- amorphous indium zinc oxide with an atomic In:Zn ratio of 5:1, O atom (bonded to 5 In; to 4 In without the defect; 3.05 Å from the defect) at an O vacancy (charge +2; the missing O was bonded to 3 In and 1 Zn; nearest metals Zn at 2.5 Å, In at 2.6 Å, In at 2.7 Å, In at 2.7 Å and In at 3.0 Å): LAK on r2SCAN geometries (remark: such values missed their lab check; a learned potential made the glass) ¹⁷O quadrupole coupling constant (C_Q) 2.10 MHz
- amorphous indium zinc oxide with an atomic In:Zn ratio of 2:1, O atom (bonded to 3 In and 1 Zn; 3.33 Å from the defect) at an O vacancy holding two H (charge 0; as two H on metals; the missing O was bonded to 2 In and 2 Zn; nearest metals In at 2.1 Å, Zn at 2.2 Å, Zn at 2.3 Å, In at 2.3 Å and Zn at 3.3 Å): HSE06 on r2SCAN geometries (remark: such values missed their lab check; a learned potential made the glass) ¹⁷O quadrupole coupling constant (C_Q) 0.69 MHz
- a-InGaZnO (In:Ga:Zn = 3:1:1), O atom (bonded to 4 In; 3.38 Å from the defect) at interstitial H (charge -1; as H on metal; nearest metals In at 1.8 Å, Ga at 1.8 Å, In at 3.1 Å, Ga at 3.1 Å and In at 3.4 Å): LAK on r2SCAN geometries (remark: such values missed their lab check; a learned potential made the glass; usually not the lowest form at this charge) ¹⁷O quadrupole coupling constant (C_Q) -2.30 MHz
- a-InGaZnO (In:Ga:Zn = 5:1:3), O atom (bonded to 3 In at 2.02 to 2.08 Å), melt-quench model no. 1, without defects: r2SCAN with semicore states (remark: such values missed their lab check; a learned potential made the glass) ¹⁷O quadrupole coupling constant (C_Q) 4.93 MHz